Calculated properties

- Hg3NI3 in Pm: PBEsol Hill shear modulus 7.12 GPa, Young's modulus E in the Hill approximation 19.64 GPa, Poisson's ratio (Hill) 0.378, polycrystalline longitudinal elastic wave velocity vl 2.156 km/s, isotropic aggregate VS 0.954 km/s, elastic-constant Debye temperature TD 102.9 K
- CoIn2 in I4/mcm: PET-OMat-S (machine-learned potential) Hill shear modulus 36.98 GPa, Young's modulus E in the Hill approximation 94.43 GPa, stiffness matrix element C11 123.3 GPa, stiffness matrix element C12 59.16 GPa, stiffness matrix element C13 42.65 GPa, stiffness matrix element C33 104.2 GPa
- RhPdCu6 in P4/mmm: PBEsol Hill shear modulus 51.29 GPa, Young's modulus E in the Hill approximation 140.9 GPa, stiffness matrix element C11 214.1 GPa, stiffness matrix element C12 177.5 GPa, stiffness matrix element C13 166.6 GPa, stiffness matrix element C33 221.3 GPa
- CaAu5Zn in I-4m2: PET-OMat-S (machine-learned potential) Hill shear modulus 17.28 GPa, Young's modulus E in the Hill approximation 49.01 GPa, stiffness matrix element C11 114.0 GPa, stiffness matrix element C12 101.9 GPa, stiffness matrix element C13 75.42 GPa, stiffness matrix element C33 166.3 GPa
- Pb5GeTe6 in C2/m: PBEsol Hill shear modulus 28.65 GPa, Young's modulus E in the Hill approximation 71.07 GPa, Poisson's ratio (Hill) 0.240, polycrystalline longitudinal elastic wave velocity vl 3.221 km/s, isotropic aggregate VS 1.883 km/s
- ScRhCuSi in F-43m: PET-OMAD-S (machine-learned potential) Hill shear modulus 16.66 GPa, Young's modulus E in the Hill approximation 48.27 GPa, stiffness matrix element C11 169.7 GPa, stiffness matrix element C12 151.4 GPa, stiffness matrix element C44 24.84 GPa, Poisson's ratio (Hill) 0.449
- ZrNb2TaS8 in P3m1: rVV10 Hill shear modulus 19.65 GPa, Young's modulus E in the Hill approximation 51.93 GPa, stiffness matrix element C11 158.7 GPa, stiffness matrix element C12 60.72 GPa, stiffness matrix element C13 13.55 GPa, stiffness matrix element C33 44.80 GPa
- Ca2CdO3 in Immm: MACE-MPA-0 (machine-learned potential) Hill shear modulus 59.70 GPa, Young's modulus E in the Hill approximation 150.7 GPa, Poisson's ratio (Hill) 0.262, polycrystalline longitudinal elastic wave velocity vl 6.215 km/s, isotropic aggregate VS 3.528 km/s, elastic-constant Debye temperature TD 485.9 K
- RbK3Na2P2 in P3m1: MACE-MPA-0 (machine-learned potential) Hill shear modulus 10.79 GPa, Young's modulus E in the Hill approximation 26.45 GPa, stiffness matrix element C11 34.92 GPa, stiffness matrix element C12 11.52 GPa, stiffness matrix element C13 8.97 GPa, stiffness matrix element C33 21.11 GPa
- YAgS2 in P3m1: PET-OMAD-S (machine-learned potential) Hill shear modulus 21.35 GPa, Young's modulus E in the Hill approximation 58.09 GPa, stiffness matrix element C11 112.8 GPa, stiffness matrix element C12 48.70 GPa, stiffness matrix element C13 50.85 GPa, stiffness matrix element C33 98.71 GPa
- cubic TiS2 in Fd-3m: PBEsol Hill shear modulus 31.38 GPa, Young's modulus E in the Hill approximation 78.60 GPa, stiffness matrix element C11 82.89 GPa, stiffness matrix element C12 37.95 GPa, stiffness matrix element C44 39.24 GPa, Poisson's ratio (Hill) 0.253
- Cd6TeSe5 in Cm: bond-order (force field) Hill shear modulus 19.28 GPa, Young's modulus E in the Hill approximation 51.13 GPa, maximum zone-centre vibrational frequency of the computational cell 225.4 cm-1, mixing energy relative to CdSe and CdTe in the R3m structure 6.101 meV per atom, Poisson's ratio (Hill) 0.326, polycrystalline longitudinal elastic wave velocity vl 3.586 km/s
- TiWC in I4_1md: SevenNet-l3i5 (machine-learned potential) (remark: doubtful: it relaxed to a cell whose proportions differ from the given one's by over 8%) Hill shear modulus 74.49 GPa, Young's modulus E in the Hill approximation 201.2 GPa, stiffness matrix element C11 339.8 GPa, stiffness matrix element C12 150.6 GPa, stiffness matrix element C13 186.6 GPa, stiffness matrix element C33 293.6 GPa
- Cs2KIrH6 in Fm-3m: vdW-DF2 Hill shear modulus 13.97 GPa, Young's modulus E in the Hill approximation 35.64 GPa, stiffness matrix element C11 40.36 GPa, stiffness matrix element C12 19.57 GPa, stiffness matrix element C44 17.02 GPa
- Ba5Sb4O15 in P-3m1: PBEsol Hill shear modulus 57.22 GPa, Young's modulus E in the Hill approximation 146.7 GPa, stiffness matrix element C11 219.1 GPa, stiffness matrix element C12 74.49 GPa, stiffness matrix element C13 64.13 GPa, stiffness matrix element C33 172.4 GPa
- Ca2Rh3Pd in R-3m: PET-OMat-S (machine-learned potential) Hill shear modulus 54.38 GPa, Young's modulus E in the Hill approximation 141.2 GPa, stiffness matrix element C11 192.7 GPa, stiffness matrix element C12 87.56 GPa, stiffness matrix element C13 71.60 GPa, stiffness matrix element C33 200.8 GPa
- TaWN2 in Cmc2_1: PET-OMAD-S (machine-learned potential) Hill shear modulus 175.7 GPa, Young's modulus E in the Hill approximation 451.0 GPa, Poisson's ratio (Hill) 0.283, polycrystalline longitudinal elastic wave velocity vl 6.083 km/s, isotropic aggregate VS 3.344 km/s, elastic-constant Debye temperature TD 508.8 K
- YLuInO2 in I4mm: MACE-MPA-0 (machine-learned potential) Hill shear modulus 20.22 GPa, Young's modulus E in the Hill approximation 53.83 GPa, stiffness matrix element C11 119.9 GPa, stiffness matrix element C12 42.46 GPa, stiffness matrix element C13 29.78 GPa, stiffness matrix element C33 62.61 GPa
- Mg4ZnS5 in R3m: SevenNet-l3i5+D3(BJ) (machine-learned potential) Hill shear modulus 19.90 GPa, Young's modulus E in the Hill approximation 54.02 GPa, stiffness matrix element C11 95.05 GPa, stiffness matrix element C12 49.06 GPa, stiffness matrix element C13 44.42 GPa, stiffness matrix element C33 102.9 GPa
- SrMg5N2Sb2 in I4/mmm: PBEsol Hill shear modulus 56.70 GPa, Young's modulus E in the Hill approximation 135.9 GPa, maximum zone-centre vibrational frequency of the computational cell 479.7 cm-1, Poisson's ratio (Hill) 0.198, polycrystalline longitudinal elastic wave velocity vl 5.856 km/s, isotropic aggregate VS 3.592 km/s
- La5YO9 in P3m1: PBEsol Hill shear modulus 41.55 GPa, Young's modulus E in the Hill approximation 112.4 GPa, stiffness matrix element C11 215.8 GPa, stiffness matrix element C12 136.7 GPa, stiffness matrix element C13 88.65 GPa
- Rb2TlKH4 in Cmmm: PET-OMAD-S (machine-learned potential) Hill shear modulus 10.13 GPa, Young's modulus E in the Hill approximation 24.98 GPa, Poisson's ratio (Hill) 0.233, polycrystalline longitudinal elastic wave velocity vl 2.747 km/s, isotropic aggregate VS 1.620 km/s, elastic-constant Debye temperature TD 189.3 K
- HfVI6 in P-31m: rVV10 (remark: not the ground state) Hill shear modulus 8.75 GPa, Young's modulus E in the Hill approximation 22.15 GPa, stiffness matrix element C11 27.75 GPa, stiffness matrix element C12 7.77 GPa, stiffness matrix element C13 6.49 GPa, stiffness matrix element C33 48.56 GPa
- CaMg2Sb2 in P-3m1, P = 8 GPa: PET-OMAD-S (machine-learned potential) Hill shear modulus 35.35 GPa, Young's modulus E in the Hill approximation 91.34 GPa, stiffness matrix element C11 122.9 GPa, stiffness matrix element C12 56.21 GPa, stiffness matrix element C13 50.88 GPa, stiffness matrix element C33 101.3 GPa